Relaxed structures from a DFT study of an adlayer of CH2CHCH2 on Al-terminated NiAl(100)

They can include metastable forms and reference structures, such as a clean host or a free molecule. Learned potentials proposed many of the starting structures, and made any amorphous part.

A slab (Al48C3H5Ni36), relaxed in rev-vdW-DF2 with the first 48 atoms held:
92
Lattice="10.3862 0 0 -3.9947 9.5872 0 0 0 27.5" pbc="T T F"
Al 1.997 0.4 6
Al 5.992 1.198 6
Al -0.399 1.997 6
Al 3.595 2.796 6
Al 7.59 3.595 6
Al 1.198 4.394 6
Al 5.193 5.193 6
Al -1.198 5.992 6
Al 2.796 6.791 6
Al 6.791 7.59 6
Al 0.399 8.389 6
Al 4.394 9.188 6
Ni 0 0 7.44
Ni 3.995 0.799 7.44
Ni 7.989 1.598 7.44
Ni 1.598 2.397 7.44
Ni 5.593 3.196 7.44
Ni -0.799 3.995 7.44
Ni 3.196 4.794 7.44
Ni 7.19 5.593 7.44
Ni 0.799 6.392 7.44
Ni 4.794 7.19 7.44
Ni -1.598 7.989 7.44
Ni 2.397 8.788 7.44
Al 1.997 0.4 8.881
Al 5.992 1.198 8.881
Al -0.399 1.997 8.881
Al 3.595 2.796 8.881
Al 7.59 3.595 8.881
Al 1.198 4.394 8.881
Al 5.193 5.193 8.881
Al -1.198 5.992 8.881
Al 2.796 6.791 8.881
Al 6.791 7.59 8.881
Al 0.399 8.389 8.881
Al 4.394 9.188 8.881
Ni 0 0 10.321
Ni 3.995 0.799 10.321
Ni 7.989 1.598 10.321
Ni 1.598 2.397 10.321
Ni 5.593 3.196 10.321
Ni -0.799 3.995 10.321
Ni 3.196 4.794 10.321
Ni 7.19 5.593 10.321
Ni 0.799 6.392 10.321
Ni 4.794 7.19 10.321
Ni -1.598 7.989 10.321
Ni 2.397 8.788 10.321
Al -1.181 5.984 11.745
Al 1.987 0.408 11.774
Al 5.97 1.181 11.765
Al -0.403 1.977 11.771
Al 3.584 2.779 11.763
Al 7.591 3.616 11.75
Al 1.204 4.393 11.78
Al 5.193 5.219 11.758
Al 2.823 6.806 11.794
Al 6.787 7.595 11.766
Al 0.416 8.38 11.783
Al 4.378 9.184 11.795
Ni 7.92 1.645 13.195
Ni 5.592 3.224 13.156
Ni -0.798 3.953 13.218
Ni 3.225 4.767 13.202
Ni 7.189 5.633 13.242
Ni -1.598 7.996 13.16
Ni 3.95 0.741 13.259
Ni 1.581 2.372 13.292
Ni 0.853 6.414 13.29
Ni 4.889 7.22 13.329
Ni -3.964 9.544 13.275
Ni 2.333 8.789 13.357
Al -1.174 5.963 14.494
Al 5.944 1.254 14.586
Al -0.457 1.971 14.6
Al 3.625 2.787 14.585
Al 7.569 3.627 14.601
Al 1.216 4.385 14.61
Al 5.199 5.165 14.605
Al 2.868 6.764 14.62
Al 4.375 9.246 14.596
Al 1.986 0.431 14.745
Al 6.877 7.574 14.776
Al 0.335 8.348 14.779
C -1.833 9.154 16.587
C -2.937 8.076 16.657
C -0.395 8.595 16.658
H 6.544 8.495 17.133
H 0.272 9.333 17.137
H -2.63 7.21 17.273
H -0.343 7.677 17.273
H 2.008 0.318 17.384

A slab (Al48C3H5Ni36), relaxed in rev-vdW-DF2 with the first 48 atoms held:
92
Lattice="10.3862 0 0 -3.9947 9.5872 0 0 0 27.5" pbc="T T F"
Al 1.997 0.4 6
Al 5.992 1.198 6
Al -0.399 1.997 6
Al 3.595 2.796 6
Al 7.59 3.595 6
Al 1.198 4.394 6
Al 5.193 5.193 6
Al -1.198 5.992 6
Al 2.796 6.791 6
Al 6.791 7.59 6
Al 0.399 8.389 6
Al 4.394 9.188 6
Ni 0 0 7.44
Ni 3.995 0.799 7.44
Ni 7.989 1.598 7.44
Ni 1.598 2.397 7.44
Ni 5.593 3.196 7.44
Ni -0.799 3.995 7.44
Ni 3.196 4.794 7.44
Ni 7.19 5.593 7.44
Ni 0.799 6.392 7.44
Ni 4.794 7.19 7.44
Ni -1.598 7.989 7.44
Ni 2.397 8.788 7.44
Al 1.997 0.4 8.881
Al 5.992 1.198 8.881
Al -0.399 1.997 8.881
Al 3.595 2.796 8.881
Al 7.59 3.595 8.881
Al 1.198 4.394 8.881
Al 5.193 5.193 8.881
Al -1.198 5.992 8.881
Al 2.796 6.791 8.881
Al 6.791 7.59 8.881
Al 0.399 8.389 8.881
Al 4.394 9.188 8.881
Ni 0 0 10.321
Ni 3.995 0.799 10.321
Ni 7.989 1.598 10.321
Ni 1.598 2.397 10.321
Ni 5.593 3.196 10.321
Ni -0.799 3.995 10.321
Ni 3.196 4.794 10.321
Ni 7.19 5.593 10.321
Ni 0.799 6.392 10.321
Ni 4.794 7.19 10.321
Ni -1.598 7.989 10.321
Ni 2.397 8.788 10.321
Al 2.012 0.387 11.745
Al 3.577 2.787 11.75
Al 6.01 1.209 11.771
Al -0.405 1.999 11.766
Al 7.587 3.611 11.795
Al 1.174 4.384 11.758
Al 5.201 5.22 11.764
Al -1.203 5.961 11.794
Al 2.808 6.808 11.763
Al 6.805 7.578 11.783
Al 0.403 8.384 11.78
Al 4.382 9.194 11.773
Ni 4.034 0.815 13.218
Ni 1.561 2.382 13.241
Ni 5.523 3.242 13.196
Ni 3.169 4.783 13.154
Ni 0.833 6.374 13.204
Ni 6.386 9.584 13.158
Ni 8.042 1.587 13.275
Ni -0.787 3.894 13.329
Ni 4.83 7.254 13.259
Ni -1.598 7.93 13.29
Ni 2.412 8.813 13.291
Ni 7.164 5.65 13.358
Al 2.033 0.387 14.495
Al 5.995 1.262 14.599
Al 3.557 2.804 14.601
Al 7.53 3.59 14.597
Al 1.228 4.399 14.605
Al 5.121 5.215 14.585
Al -1.148 5.934 14.62
Al 2.815 6.767 14.585
Al 0.414 8.377 14.609
Al 4.36 9.187 14.743
Al -0.352 1.922 14.777
Al 6.804 7.666 14.778
C 5.223 9.353 16.586
C 9.796 1.196 16.657
C 6.288 8.238 16.658
H 9.071 1.874 17.14
H 5.858 7.336 17.129
H 0.333 1.234 17.265
H -3.234 8.537 17.28
H 4.469 9.21 17.381

A slab (Al48C6H10Ni36), relaxed in rev-vdW-DF2 with the first 48 atoms held:
100
Lattice="10.3862 0 0 -3.9947 9.5872 0 0 0 27.5" pbc="T T F"
Al 1.997 0.4 6
Al 5.992 1.198 6
Al -0.399 1.997 6
Al 3.595 2.796 6
Al 7.59 3.595 6
Al 1.198 4.394 6
Al 5.193 5.193 6
Al -1.198 5.992 6
Al 2.796 6.791 6
Al 6.791 7.59 6
Al 0.399 8.389 6
Al 4.394 9.188 6
Ni 0 0 7.44
Ni 3.995 0.799 7.44
Ni 7.989 1.598 7.44
Ni 1.598 2.397 7.44
Ni 5.593 3.196 7.44
Ni -0.799 3.995 7.44
Ni 3.196 4.794 7.44
Ni 7.19 5.593 7.44
Ni 0.799 6.392 7.44
Ni 4.794 7.19 7.44
Ni -1.598 7.989 7.44
Ni 2.397 8.788 7.44
Al 1.997 0.4 8.881
Al 5.992 1.198 8.881
Al -0.399 1.997 8.881
Al 3.595 2.796 8.881
Al 7.59 3.595 8.881
Al 1.198 4.394 8.881
Al 5.193 5.193 8.881
Al -1.198 5.992 8.881
Al 2.796 6.791 8.881
Al 6.791 7.59 8.881
Al 0.399 8.389 8.881
Al 4.394 9.188 8.881
Ni 0 0 10.321
Ni 3.995 0.799 10.321
Ni 7.989 1.598 10.321
Ni 1.598 2.397 10.321
Ni 5.593 3.196 10.321
Ni -0.799 3.995 10.321
Ni 3.196 4.794 10.321
Ni 7.19 5.593 10.321
Ni 0.799 6.392 10.321
Ni 4.794 7.19 10.321
Ni -1.598 7.989 10.321
Ni 2.397 8.788 10.321
Al 6.001 1.19 11.749
Al 1.204 4.4 11.735
Al 5.212 5.194 11.731
Al 1.987 0.364 11.763
Al -0.401 1.979 11.764
Al 3.59 2.817 11.754
Al 7.582 3.596 11.768
Al -1.178 6.004 11.784
Al 2.78 6.793 11.752
Al 6.805 7.596 11.794
Al 0.378 8.382 11.771
Al 4.392 9.209 11.764
Ni 3.98 0.837 13.127
Ni -0.798 3.974 13.129
Ni 4.766 7.226 13.125
Ni 8.004 1.618 13.247
Ni 1.578 2.362 13.207
Ni 5.6 3.173 13.236
Ni 3.213 4.844 13.2
Ni 2.409 8.748 13.214
Ni 10.354 0.005 13.281
Ni 7.258 5.589 13.251
Ni 0.836 6.415 13.296
Ni -1.638 7.895 13.377
Al 1.222 4.368 14.48
Al 5.213 5.206 14.463
Al 2.021 0.389 14.553
Al 5.959 1.162 14.553
Al 3.582 2.809 14.58
Al 0.396 8.454 14.565
Al -0.382 2.046 14.727
Al 7.561 3.575 14.712
Al 2.845 6.784 14.737
Al 6.704 7.553 14.74
Al 4.361 9.233 14.697
Al -1.127 5.909 14.763
C 4.528 8.367 16.545
C -0.877 2.633 16.612
C 8.428 3.736 16.553
C -1.4 5.173 16.635
C 3.426 7.289 16.617
C 5.963 7.806 16.623
H 9.101 1.731 17.101
H -2.146 5.84 17.103
H 2.524 7.705 17.099
H 6.632 8.552 17.088
H -0.005 2.948 17.216
H 3.738 6.423 17.229
H -0.493 5.226 17.265
H 6.014 6.901 17.256
H 4.374 9.116 17.342
H 7.682 3.573 17.352

A slab (Al48C6H10Ni36), relaxed in rev-vdW-DF2 with the first 48 atoms held:
100
Lattice="10.3862 0 0 -3.9947 9.5872 0 0 0 27.5" pbc="T T F"
Al 1.997 0.4 6
Al 5.992 1.198 6
Al -0.399 1.997 6
Al 3.595 2.796 6
Al 7.59 3.595 6
Al 1.198 4.394 6
Al 5.193 5.193 6
Al -1.198 5.992 6
Al 2.796 6.791 6
Al 6.791 7.59 6
Al 0.399 8.389 6
Al 4.394 9.188 6
Ni 0 0 7.44
Ni 3.995 0.799 7.44
Ni 7.989 1.598 7.44
Ni 1.598 2.397 7.44
Ni 5.593 3.196 7.44
Ni -0.799 3.995 7.44
Ni 3.196 4.794 7.44
Ni 7.19 5.593 7.44
Ni 0.799 6.392 7.44
Ni 4.794 7.19 7.44
Ni -1.598 7.989 7.44
Ni 2.397 8.788 7.44
Al 1.997 0.4 8.881
Al 5.992 1.198 8.881
Al -0.399 1.997 8.881
Al 3.595 2.796 8.881
Al 7.59 3.595 8.881
Al 1.198 4.394 8.881
Al 5.193 5.193 8.881
Al -1.198 5.992 8.881
Al 2.796 6.791 8.881
Al 6.791 7.59 8.881
Al 0.399 8.389 8.881
Al 4.394 9.188 8.881
Ni 0 0 10.321
Ni 3.995 0.799 10.321
Ni 7.989 1.598 10.321
Ni 1.598 2.397 10.321
Ni 5.593 3.196 10.321
Ni -0.799 3.995 10.321
Ni 3.196 4.794 10.321
Ni 7.19 5.593 10.321
Ni 0.799 6.392 10.321
Ni 4.794 7.19 10.321
Ni -1.598 7.989 10.321
Ni 2.397 8.788 10.321
Al 3.572 2.803 11.737
Al -1.183 5.973 11.737
Al 1.994 0.408 11.756
Al 5.97 1.195 11.758
Al -0.423 1.962 11.764
Al 7.6 3.595 11.756
Al 1.202 4.4 11.783
Al 5.193 5.215 11.759
Al 2.823 6.831 11.784
Al 6.796 7.568 11.758
Al 0.42 8.398 11.759
Al 4.384 9.173 11.799
Ni 5.592 3.223 13.122
Ni -1.573 7.999 13.122
Ni 3.97 0.777 13.23
Ni 7.868 1.623 13.226
Ni 1.533 2.359 13.246
Ni -0.809 3.92 13.246
Ni 3.242 4.854 13.228
Ni 7.18 5.561 13.231
Ni 0.837 6.457 13.228
Ni -3.925 9.485 13.225
Ni 4.927 7.146 13.351
Ni 2.304 8.895 13.35
Al 3.565 2.816 14.463
Al -1.169 5.971 14.463
Al -0.465 1.899 14.563
Al 1.212 4.415 14.578
Al 2.838 6.853 14.579
Al 4.405 9.204 14.56
Al 1.998 0.431 14.713
Al 5.9 1.301 14.744
Al 7.618 3.607 14.713
Al 5.194 5.118 14.748
Al 6.921 7.545 14.744
Al 0.33 8.36 14.748
C 6.171 2.01 16.63
C 6.761 3.433 16.559
C 5.702 4.553 16.63
C -2.917 8.072 16.63
C -0.387 8.609 16.629
C -1.827 9.161 16.559
H 6.898 1.318 17.091
H 6.133 5.452 17.104
H 6.551 8.482 17.088
H 0.279 9.35 17.105
H 4.833 4.259 17.248
H -0.328 7.692 17.246
H 5.261 1.977 17.258
H -2.602 7.22 17.262
H 2.007 0.324 17.354
H 7.516 3.57 17.355

A slab (Al48C6H10Ni36), relaxed in rev-vdW-DF2 with the first 48 atoms held:
100
Lattice="10.3862 0 0 -3.9947 9.5872 0 0 0 27.5" pbc="T T F"
Al 1.997 0.4 6
Al 5.992 1.198 6
Al -0.399 1.997 6
Al 3.595 2.796 6
Al 7.59 3.595 6
Al 1.198 4.394 6
Al 5.193 5.193 6
Al -1.198 5.992 6
Al 2.796 6.791 6
Al 6.791 7.59 6
Al 0.399 8.389 6
Al 4.394 9.188 6
Ni 0 0 7.44
Ni 3.995 0.799 7.44
Ni 7.989 1.598 7.44
Ni 1.598 2.397 7.44
Ni 5.593 3.196 7.44
Ni -0.799 3.995 7.44
Ni 3.196 4.794 7.44
Ni 7.19 5.593 7.44
Ni 0.799 6.392 7.44
Ni 4.794 7.19 7.44
Ni -1.598 7.989 7.44
Ni 2.397 8.788 7.44
Al 1.997 0.4 8.881
Al 5.992 1.198 8.881
Al -0.399 1.997 8.881
Al 3.595 2.796 8.881
Al 7.59 3.595 8.881
Al 1.198 4.394 8.881
Al 5.193 5.193 8.881
Al -1.198 5.992 8.881
Al 2.796 6.791 8.881
Al 6.791 7.59 8.881
Al 0.399 8.389 8.881
Al 4.394 9.188 8.881
Ni 0 0 10.321
Ni 3.995 0.799 10.321
Ni 7.989 1.598 10.321
Ni 1.598 2.397 10.321
Ni 5.593 3.196 10.321
Ni -0.799 3.995 10.321
Ni 3.196 4.794 10.321
Ni 7.19 5.593 10.321
Ni 0.799 6.392 10.321
Ni 4.794 7.19 10.321
Ni -1.598 7.989 10.321
Ni 2.397 8.788 10.321
Al 4.394 9.188 11.707
Al 2.019 0.402 11.761
Al 5.981 1.206 11.762
Al -0.425 1.998 11.752
Al 3.576 2.812 11.773
Al 7.572 3.621 11.776
Al 1.198 4.394 11.768
Al 5.211 5.167 11.776
Al -1.179 5.977 11.773
Al 2.822 6.791 11.752
Al 6.802 7.582 11.762
Al 0.378 8.387 11.761
Ni 2.368 8.791 13.117
Ni -3.966 9.585 13.117
Ni 7.952 1.629 13.239
Ni 1.502 2.357 13.213
Ni 0.894 6.431 13.214
Ni 4.831 7.16 13.238
Ni 4.007 0.785 13.257
Ni 5.555 3.107 13.278
Ni -0.812 3.905 13.267
Ni 3.209 4.883 13.267
Ni 7.228 5.681 13.277
Ni -1.61 8.003 13.257
Al 4.394 9.188 14.395
Al 3.513 2.821 14.546
Al 1.199 4.394 14.541
Al -1.117 5.967 14.547
Al 7.556 3.639 14.58
Al 5.227 5.15 14.58
Al 2.022 0.425 14.696
Al 6.017 1.134 14.746
Al -0.445 1.91 14.744
Al 2.842 6.878 14.743
Al 6.766 7.654 14.746
Al 0.375 8.363 14.696
C 1.164 0.241 16.547
C 1.233 8.547 16.547
C 5.784 0.399 16.622
C 0.088 1.346 16.623
C 2.313 7.446 16.623
C -3.394 8.391 16.622
H 5.043 1.061 17.106
H 0.513 2.252 17.092
H 1.894 6.54 17.096
H -2.66 7.727 17.112
H 6.701 0.453 17.239
H 3.171 7.758 17.247
H 6.071 8.343 17.232
H 1.919 0.392 17.339
H 9.617 1.041 17.252
H 0.479 8.392 17.34

A slab (Al48C6H10Ni36), relaxed in rev-vdW-DF2 with the first 48 atoms held:
100
Lattice="10.3862 0 0 -3.9947 9.5872 0 0 0 27.5" pbc="T T F"
Al 1.997 0.4 6
Al 5.992 1.198 6
Al -0.399 1.997 6
Al 3.595 2.796 6
Al 7.59 3.595 6
Al 1.198 4.394 6
Al 5.193 5.193 6
Al -1.198 5.992 6
Al 2.796 6.791 6
Al 6.791 7.59 6
Al 0.399 8.389 6
Al 4.394 9.188 6
Ni 0 0 7.44
Ni 3.995 0.799 7.44
Ni 7.989 1.598 7.44
Ni 1.598 2.397 7.44
Ni 5.593 3.196 7.44
Ni -0.799 3.995 7.44
Ni 3.196 4.794 7.44
Ni 7.19 5.593 7.44
Ni 0.799 6.392 7.44
Ni 4.794 7.19 7.44
Ni -1.598 7.989 7.44
Ni 2.397 8.788 7.44
Al 1.997 0.4 8.881
Al 5.992 1.198 8.881
Al -0.399 1.997 8.881
Al 3.595 2.796 8.881
Al 7.59 3.595 8.881
Al 1.198 4.394 8.881
Al 5.193 5.193 8.881
Al -1.198 5.992 8.881
Al 2.796 6.791 8.881
Al 6.791 7.59 8.881
Al 0.399 8.389 8.881
Al 4.394 9.188 8.881
Ni 0 0 10.321
Ni 3.995 0.799 10.321
Ni 7.989 1.598 10.321
Ni 1.598 2.397 10.321
Ni 5.593 3.196 10.321
Ni -0.799 3.995 10.321
Ni 3.196 4.794 10.321
Ni 7.19 5.593 10.321
Ni 0.799 6.392 10.321
Ni 4.794 7.19 10.321
Ni -1.598 7.989 10.321
Ni 2.397 8.788 10.321
Al 6.004 1.207 11.745
Al 6.811 7.586 11.739
Al 1.979 0.406 11.756
Al -0.392 1.997 11.754
Al 3.594 2.818 11.759
Al 7.572 3.558 11.761
Al 1.199 4.415 11.768
Al 5.18 5.182 11.756
Al -1.2 6.013 11.766
Al 2.781 6.773 11.784
Al 0.422 8.394 11.77
Al 4.403 9.175 11.765
Ni 3.96 0.835 13.125
Ni -0.835 4.01 13.137
Ni 4.802 7.163 13.135
Ni 1.637 2.396 13.218
Ni 7.145 5.519 13.213
Ni -1.532 8.066 13.219
Ni 2.442 8.759 13.248
Ni 10.384 0.003 13.257
Ni 8.055 1.501 13.268
Ni 5.53 3.256 13.293
Ni 3.217 4.773 13.282
Ni 0.78 6.471 13.333
Al 5.992 1.208 14.458
Al 1.151 4.394 14.544
Al 6.841 7.558 14.469
Al -0.368 2.058 14.57
Al 7.603 3.534 14.572
Al -1.247 5.992 14.559
Al 1.95 0.402 14.717
Al 3.596 2.761 14.742
Al 2.777 6.762 14.715
Al 0.422 8.502 14.728
Al 4.452 9.105 14.747
Al 5.202 5.262 14.755
C 2.819 0.582 16.559
C 3.364 2.024 16.625
C 4.715 5.851 16.638
C 3.635 6.956 16.559
C 4.192 8.395 16.629
C -0.088 9.075 16.616
H 2.623 2.683 17.111
H 4.3 4.956 17.136
H -0.498 8.162 17.085
H 3.446 9.063 17.097
H 4.287 2.088 17.233
H 5.584 6.169 17.244
H 0.774 9.385 17.237
H 5.101 8.456 17.257
H 2.078 0.42 17.363
H 2.882 6.803 17.354

A slab (Al48C9H15Ni36), relaxed in rev-vdW-DF2 with the first 48 atoms held:
108
Lattice="10.3862 0 0 -3.9947 9.5872 0 0 0 27.5" pbc="T T F"
Al 1.997 0.4 6
Al 5.992 1.198 6
Al -0.399 1.997 6
Al 3.595 2.796 6
Al 7.59 3.595 6
Al 1.198 4.394 6
Al 5.193 5.193 6
Al -1.198 5.992 6
Al 2.796 6.791 6
Al 6.791 7.59 6
Al 0.399 8.389 6
Al 4.394 9.188 6
Ni 0 0 7.44
Ni 3.995 0.799 7.44
Ni 7.989 1.598 7.44
Ni 1.598 2.397 7.44
Ni 5.593 3.196 7.44
Ni -0.799 3.995 7.44
Ni 3.196 4.794 7.44
Ni 7.19 5.593 7.44
Ni 0.799 6.392 7.44
Ni 4.794 7.19 7.44
Ni -1.598 7.989 7.44
Ni 2.397 8.788 7.44
Al 1.997 0.4 8.881
Al 5.992 1.198 8.881
Al -0.399 1.997 8.881
Al 3.595 2.796 8.881
Al 7.59 3.595 8.881
Al 1.198 4.394 8.881
Al 5.193 5.193 8.881
Al -1.198 5.992 8.881
Al 2.796 6.791 8.881
Al 6.791 7.59 8.881
Al 0.399 8.389 8.881
Al 4.394 9.188 8.881
Ni 0 0 10.321
Ni 3.995 0.799 10.321
Ni 7.989 1.598 10.321
Ni 1.598 2.397 10.321
Ni 5.593 3.196 10.321
Ni -0.799 3.995 10.321
Ni 3.196 4.794 10.321
Ni 7.19 5.593 10.321
Ni 0.799 6.392 10.321
Ni 4.794 7.19 10.321
Ni -1.598 7.989 10.321
Ni 2.397 8.788 10.321
Al 6.001 1.189 11.717
Al -0.387 1.993 11.749
Al 1.204 4.406 11.726
Al 5.2 5.193 11.719
Al 1.982 0.377 11.758
Al 3.593 2.802 11.751
Al 7.568 3.598 11.75
Al -1.174 6.012 11.762
Al 2.787 6.765 11.761
Al 6.801 7.604 11.768
Al 0.388 8.378 11.766
Al 4.389 9.207 11.754
Ni 3.97 0.798 13.097
Ni -0.831 3.998 13.088
Ni 4.781 7.22 13.091
Ni 10.364 0.024 13.245
Ni 8.035 1.635 13.2
Ni 1.618 2.372 13.187
Ni 5.571 3.176 13.21
Ni 3.22 4.756 13.243
Ni 7.248 5.608 13.19
Ni 2.399 8.723 13.193
Ni 0.821 6.463 13.305
Ni -1.608 7.959 13.276
Al 6.004 1.163 14.429
Al 1.179 4.381 14.433
Al 5.231 5.221 14.44
Al 1.962 0.385 14.655
Al -0.381 2.08 14.681
Al 3.618 2.743 14.706
Al 7.549 3.592 14.674
Al -1.161 5.943 14.702
Al 2.865 6.761 14.713
Al 6.728 7.562 14.684
Al 0.404 8.479 14.708
Al 4.373 9.228 14.661
C 2.806 0.578 16.511
C 8.425 3.765 16.514
C 4.558 8.365 16.507
C 3.361 2.016 16.586
C -0.874 2.67 16.574
C -1.416 5.207 16.584
C 3.447 7.298 16.585
C 5.99 7.794 16.575
C -0.109 9.063 16.595
H 9.108 1.763 17.058
H 2.62 2.678 17.068
H -2.161 5.868 17.062
H 2.546 7.725 17.06
H -0.529 8.16 17.074
H 6.665 8.523 17.058
H 4.276 2.071 17.206
H -0.007 2.987 17.184
H -0.5 5.271 17.201
H 3.75 6.437 17.21
H 6.031 6.876 17.192
H 0.747 9.379 17.221
H 2.052 0.425 17.305
H 7.684 3.601 17.317
H 4.417 9.114 17.308

A slab (Al48C9H15Ni36), relaxed in rev-vdW-DF2 with the first 48 atoms held:
108
Lattice="10.3862 0 0 -3.9947 9.5872 0 0 0 27.5" pbc="T T F"
Al 1.997 0.4 6
Al 5.992 1.198 6
Al -0.399 1.997 6
Al 3.595 2.796 6
Al 7.59 3.595 6
Al 1.198 4.394 6
Al 5.193 5.193 6
Al -1.198 5.992 6
Al 2.796 6.791 6
Al 6.791 7.59 6
Al 0.399 8.389 6
Al 4.394 9.188 6
Ni 0 0 7.44
Ni 3.995 0.799 7.44
Ni 7.989 1.598 7.44
Ni 1.598 2.397 7.44
Ni 5.593 3.196 7.44
Ni -0.799 3.995 7.44
Ni 3.196 4.794 7.44
Ni 7.19 5.593 7.44
Ni 0.799 6.392 7.44
Ni 4.794 7.19 7.44
Ni -1.598 7.989 7.44
Ni 2.397 8.788 7.44
Al 1.997 0.4 8.881
Al 5.992 1.198 8.881
Al -0.399 1.997 8.881
Al 3.595 2.796 8.881
Al 7.59 3.595 8.881
Al 1.198 4.394 8.881
Al 5.193 5.193 8.881
Al -1.198 5.992 8.881
Al 2.796 6.791 8.881
Al 6.791 7.59 8.881
Al 0.399 8.389 8.881
Al 4.394 9.188 8.881
Ni 0 0 10.321
Ni 3.995 0.799 10.321
Ni 7.989 1.598 10.321
Ni 1.598 2.397 10.321
Ni 5.593 3.196 10.321
Ni -0.799 3.995 10.321
Ni 3.196 4.794 10.321
Ni 7.19 5.593 10.321
Ni 0.799 6.392 10.321
Ni 4.794 7.19 10.321
Ni -1.598 7.989 10.321
Ni 2.397 8.788 10.321
Al 6.002 1.209 11.725
Al -0.393 1.997 11.749
Al 1.208 4.404 11.725
Al 5.2 5.193 11.749
Al 6.8 7.6 11.725
Al 0.406 8.389 11.749
Al 1.979 0.38 11.758
Al 3.598 2.805 11.758
Al 7.571 3.575 11.758
Al -1.196 6.001 11.758
Al 2.777 6.771 11.758
Al 4.397 9.197 11.758
Ni 3.968 0.803 13.097
Ni -0.826 3.998 13.097
Ni 4.766 7.194 13.097
Ni 8.05 1.582 13.232
Ni 1.614 2.362 13.192
Ni 3.256 4.778 13.232
Ni 7.207 5.557 13.193
Ni -1.537 7.973 13.232
Ni 2.413 8.753 13.192
Ni 10.355 0.065 13.272
Ni 5.562 3.261 13.273
Ni 0.768 6.457 13.272
Al 5.997 1.193 14.421
Al 1.203 4.389 14.42
Al 6.796 7.584 14.421
Al 1.967 0.372 14.674
Al -0.377 2.096 14.703
Al 3.607 2.745 14.702
Al 7.56 3.568 14.675
Al 5.216 5.292 14.704
Al -1.187 5.941 14.703
Al 2.766 6.763 14.675
Al 0.422 8.488 14.703
Al 4.405 9.136 14.703
C 2.823 0.577 16.523
C 8.417 3.772 16.523
C 3.622 6.968 16.523
C 3.368 2.019 16.59
C -0.886 2.673 16.595
C -1.423 5.214 16.591
C 4.704 5.867 16.595
C 4.17 8.409 16.59
C -0.087 9.066 16.594
H 9.086 1.766 17.071
H 2.625 2.676 17.076
H 4.288 4.96 17.07
H -2.164 5.871 17.079
H -0.5 8.159 17.072
H 3.431 9.067 17.079
H 4.288 2.084 17.202
H -0.024 2.986 17.213
H -0.501 5.277 17.201
H 5.566 6.178 17.215
H 5.093 8.47 17.199
H 0.775 9.381 17.212
H 2.073 0.418 17.319
H 7.667 3.614 17.319
H 2.872 6.811 17.319

A slab (Al48C9H15Ni36), relaxed in rev-vdW-DF2 with the first 48 atoms held:
108
Lattice="10.3862 0 0 -3.9947 9.5872 0 0 0 27.5" pbc="T T F"
Al 1.997 0.4 6
Al 5.992 1.198 6
Al -0.399 1.997 6
Al 3.595 2.796 6
Al 7.59 3.595 6
Al 1.198 4.394 6
Al 5.193 5.193 6
Al -1.198 5.992 6
Al 2.796 6.791 6
Al 6.791 7.59 6
Al 0.399 8.389 6
Al 4.394 9.188 6
Ni 0 0 7.44
Ni 3.995 0.799 7.44
Ni 7.989 1.598 7.44
Ni 1.598 2.397 7.44
Ni 5.593 3.196 7.44
Ni -0.799 3.995 7.44
Ni 3.196 4.794 7.44
Ni 7.19 5.593 7.44
Ni 0.799 6.392 7.44
Ni 4.794 7.19 7.44
Ni -1.598 7.989 7.44
Ni 2.397 8.788 7.44
Al 1.997 0.4 8.881
Al 5.992 1.198 8.881
Al -0.399 1.997 8.881
Al 3.595 2.796 8.881
Al 7.59 3.595 8.881
Al 1.198 4.394 8.881
Al 5.193 5.193 8.881
Al -1.198 5.992 8.881
Al 2.796 6.791 8.881
Al 6.791 7.59 8.881
Al 0.399 8.389 8.881
Al 4.394 9.188 8.881
Ni 0 0 10.321
Ni 3.995 0.799 10.321
Ni 7.989 1.598 10.321
Ni 1.598 2.397 10.321
Ni 5.593 3.196 10.321
Ni -0.799 3.995 10.321
Ni 3.196 4.794 10.321
Ni 7.19 5.593 10.321
Ni 0.799 6.392 10.321
Ni 4.794 7.19 10.321
Ni -1.598 7.989 10.321
Ni 2.397 8.788 10.321
Al 5.995 1.191 11.748
Al 3.583 2.806 11.727
Al 1.201 4.391 11.729
Al 5.213 5.188 11.713
Al 2.783 6.812 11.741
Al 1.989 0.37 11.764
Al -0.418 1.978 11.763
Al 7.581 3.592 11.752
Al -1.174 6.004 11.765
Al 6.806 7.604 11.769
Al 0.388 8.373 11.765
Al 4.401 9.211 11.762
Ni 3.985 0.791 13.101
Ni -0.816 3.982 13.102
Ni 4.791 7.212 13.088
Ni 7.949 1.606 13.246
Ni 1.554 2.33 13.199
Ni 5.604 3.157 13.202
Ni 3.212 4.867 13.155
Ni 7.254 5.603 13.193
Ni 2.389 8.794 13.188
Ni 0.015 0.015 13.28
Ni 0.84 6.41 13.274
Ni -1.607 7.952 13.284
Al 5.219 5.197 14.437
Al 3.567 2.83 14.457
Al 1.215 4.356 14.458
Al 2.053 0.408 14.703
Al 5.922 1.193 14.68
Al -0.419 2.054 14.7
Al 7.561 3.607 14.668
Al -1.147 5.926 14.707
Al 2.858 6.795 14.685
Al 6.738 7.551 14.691
Al 0.411 8.385 14.667
Al 4.378 9.208 14.651
C 8.405 3.758 16.523
C 4.543 8.324 16.496
C 0.259 9.259 16.517
C 2.818 0.234 16.584
C 5.354 0.749 16.579
C -0.914 2.643 16.588
C -1.412 5.19 16.592
C 3.443 7.247 16.571
C 5.975 7.758 16.572
H 6.256 0.352 17.076
H 9.046 1.744 17.068
H -2.145 5.865 17.069
H 2.545 7.646 17.074
H 6.635 8.486 17.075
H -1.83 9.099 17.103
H 2.774 1.173 17.169
H 5.037 1.632 17.165
H -0.043 2.944 17.202
H -0.492 5.239 17.205
H 3.767 6.37 17.162
H 6.012 6.833 17.177
H 7.652 3.606 17.318
H 0.405 8.511 17.318
H 4.398 9.073 17.297
